With DFT (r2SCAN), we obtain for wurtzite ZnTe (P63mc) (under biaxial strain of +2% in the (11-20) plane) a minimum optical phonon frequency ω_min at the Γ point (imaginary modes negative) of 44.29 cm^-1.

Calculations on CaZn2PI3 (Pm) with GLLB-SC yield a computed energy band gap of 3.98 eV.